First-principles data

MoCl5 adsorbed on a full inhibitor layer of pentanenitrile (bound by BuCN → C5H8N* + ½ H2; 2.7 per nm²), less one molecule per cell, on bare (110) face of tungsten (simulation cell cross-section 1.48 nm²) was studied in r²SCAN+rVV10, where its shortest distance from the molecule's Cl to the surface's W equals 2.53 Å, its shortest distance from the molecule's Mo to the surface's W equals 2.64 Å, its height of the precursor's Mo above the undisturbed layer's top heavy atom equals -0.9 Å and its net Bader charge of the adsorbed molecule equals -1.92 e.